Simulation summary

The germanium-vacancy pair (Ge_Al–V_Al) in α-aluminum(III) oxide (R-3c, no. 167) (charge -1, spin 1/2, about C1 symmetry, nucleus: O with 3 Al at 1.87 to 1.99 Å, with the most spin) was studied in DD-PBE0 on HSE06 geometries, where its isotropic ¹⁷O hyperfine coupling a equals -60.1 MHz, its axial ¹⁷O hyperfine coupling b (A∥ = a + 2b) equals -130 MHz, its quadrupole coupling eQVzz/h of ¹⁷O equals -13.9 MHz and its net spin on the atom (in its Voronoi cell) equals 0.844 electrons.
Within rev-vdW-DF2//r2SCAN+rVV10, the etch step (*Si)2SnF2 + HF(g) → (*Si)SnF3 + *SiH (HF breaking the Sn-Si back bond; once the site has reacted with 1 F2; Sn in place of the reacting Si atom) on F-terminated Si(100)-(2×1) (one F per dimer atom) (supercell cross-section 1.18 nm²) (remark: not checked against measurements) is found to have an adsorption energy before reaction (negative if bound) of -0.38 eV and a reaction energy (from the separated reactants to the product) of -0.11 eV.